First-principles data

We ran PBE+D3(BJ) on GeCr2SiTe6 [R3] and found that its magnetization M is 0.60 μB/atom.

We ran DFT-PBEsol on the orthorhombic Fe3CoPdNi (010) surface [#38] (7.1 Å film) and found that its magnetization M is 1.83 μB/atom.

Experimentally, CoFe (phase not stated) has a saturation moment per atom of 2.4 μB (293 K). When monoclinic CoFe [#11] is calculated with DFT (LDA), the magnetization M is 2.09 μB/atom.

We ran DFT (LDA) on orthorhombic CrGeTe2 [#58] and found that its magnetization M is 1.00 μB/atom.